Calculated properties

Formula & Case & Theory & Remark & Result \\
\hline
the reaction CH3OH* → CH2OH* + H* on Rh(111) precovered with 9.9 CO per nm² & 1.01 nm² cell & harmonic transition-state theory on r2SCAN+rVV10//rev-vdW-DF2 & the same calculation in rev-vdW-DF2 missed its lab check on clean surfaces' barriers; the barrier may be too high, as the path starts above the reactants' lowest state; any barrier to entering the layer is left out; the slab's lower magnetic state isn't used & decadic logarithm of the reactive sticking coefficient at 300 °C in the absence of blocking by the layer -3.7 \\
the reaction Ir(MeCp)(chd)* → Ir(chd)* + (MeCp)* on Ir(111) precovered with 1.2 (MeCp) per nm² & 1.61 nm² cell, chd: 1,3-cyclohexadiene & harmonic transition-state theory on rev-vdW-DF2 & this method missed its lab check on clean surfaces' barriers; the path may rise further; any barrier to entering the layer is left out; only an estimate, as no saddle converged; may be too fast, as any rise to the separated fragments isn't counted & decadic logarithm of the reactive sticking coefficient at 300 °C in the absence of blocking by the layer -6.4 \\
reaction RuO4* → RuO3* + O* on Al-terminated RuAl(100) precovered with 2.8 CH3CH(CH2)CH3 per nm² & 1.07 nm² of surface per periodic cell & harmonic transition-state theory on rev-vdW-DF2 & this method missed its lab check on clean surfaces' barriers; the barrier may be too high, as the path starts above the reactants' lowest state; no saddle, and the path may rise further; may be too fast, as any rise to the separated fragments isn't counted & decadic logarithm of the reactive sticking coefficient at 300 °C in the absence of blocking by the layer 0.0 \\
ligand dissociation step AlH$_{2}$(Me-amd)(ad) → AlH$_{2}$(ad) + Me-amd(ad) on the Al/Ir-terminated (110) face of IrAl & Me-amd: N,N'-dimethylacetamidinate & harmonic transition-state theory on r2SCAN+rVV10//rev-vdW-DF2 & the same calculation in rev-vdW-DF2 missed its lab check on barriers; the barrier may be far too high, as the path may not begin at the reactant's lowest pose; DFT didn't follow the whole path & log10 of the reaction probability per gas-surface collision at 300 °C 0.0 \\
the reaction HCOOH* → HCO* + OH* on Ru(0001) precovered with 1.9 (Cp) per nm² & 1.59 nm² cell & harmonic transition-state theory on rev-vdW-DF2 & this method missed its lab check on clean surfaces' barriers; any barrier to entering the layer is left out; may be too fast, as any rise to the separated fragments isn't counted; a reactant or product has no intact minimum & decadic logarithm of the reactive sticking coefficient at 300 °C in the absence of blocking by the layer 0.0 \\
HCOOH* dissociation into HCO* and OH* on F-precovered Mo(110) (10.7 F/nm²) & 1.12 nm² of surface per periodic cell & harmonic transition-state theory on r2SCAN+rVV10//rev-vdW-DF2 & the same calculation in rev-vdW-DF2 missed its lab check on clean surfaces' barriers; the layer has a lower arrangement that the search missed; the barrier may be too high, as the path starts above the reactants' lowest state; the layer rearranges into a higher form than its reference, and a lower one may exist; any barrier to entering the layer is left out & decadic logarithm of the reactive sticking coefficient at 300 °C in the absence of blocking by the layer 0.0 \\
reaction Ti(N(CH3)2)2Cl2* → Ti(N(CH3)2)Cl2* + N(CH3)2* on Si-terminated C54-TiSi2(111) precovered with 17.6 Si per nm² & 1.36 nm² of surface per periodic cell & harmonic transition-state theory on optB88-vdW//rev-vdW-DF2 & the same calculation in rev-vdW-DF2 missed its lab check on clean surfaces' barriers; the layer has a lower arrangement that the search missed; the saddle has no imaginary mode on a rigid slab; counts from the reactant's rearranged layer; the search may have missed a lower arrangement of the layer; DFT didn't follow the whole path & log10 of the reaction probability per gas-surface collision at 300 °C 0.0 \\
the reaction Al(iPr-amd)I2* → Al(iPr-amd)I* + I* on Al/Co-terminated CoAl(110) & iPr-amd: N,N'-diisopropylacetamidinate & harmonic transition-state theory on rev-vdW-DF2 & this method missed its lab check on barriers; the program warned about an electronic state & log10 of the reaction probability per gas-surface collision at 300 °C 0.0 \\
reaction Cu(hfac)2* → Cu(hfac)* + hfac* on Al-terminated θ-CuAl2(001) precovered with 15.9 Al per nm² & 1.83 nm² cell, hfac: hexafluoroacetylacetonate & harmonic transition-state theory on r2SCAN+rVV10//rev-vdW-DF2 & the same calculation in rev-vdW-DF2 missed its lab check on clean surfaces' barriers; may be too fast, as any rise to the separated fragments isn't counted & log10 of the reaction probability per gas-surface collision at 300 °C 0.0 \\
elementary step MoF$_{5}$* → MoF$_{4}$* + F* on the Si termination of tetragonal MoSi$_{2}$(112) at 7.3 nm⁻² H precoverage & 1.24 nm² of surface per periodic cell & harmonic transition-state theory on RPBE//rev-vdW-DF2 & the layer rearranges into a higher form than its reference, and a lower one may exist; no saddle, as the path falls straight to the products; may be too fast, as any rise to the separated fragments isn't counted; further bonds break past the saddle & decadic logarithm of the reactive sticking coefficient at 300 °C in the absence of blocking by the layer -0.2 \\
reaction Ni(acac)2* → Ni(CH3C(O)CC(CH3)O)(acac)* + H* on Al/Ni-terminated NiAl(110) precovered with 2.4 CH3 per nm² & 1.64 nm² cell, acac: acetylacetonate & harmonic transition-state theory on RPBE//rev-vdW-DF2 & any barrier to entering the layer is left out; may be too fast, as any rise to the separated fragments isn't counted & decadic logarithm of the reactive sticking coefficient at 300 °C in the absence of blocking by the layer -29.5 \\
Ni(PF$_{3}$)$_{4}$* → Ni(PF$_{3}$)$_{3}$* + PF$_{3}$* over Ni-terminated δ-Ni$_{2}$Si (100) (b < a < c) & - & harmonic transition-state theory on RPBE//rev-vdW-DF2 & the barrier may be too low, as DFT didn't follow the whole path; no saddle, as the path falls straight to the products; a reactant or product has no intact minimum & log10 of the reaction probability per gas-surface collision at 300 °C -16.6 \\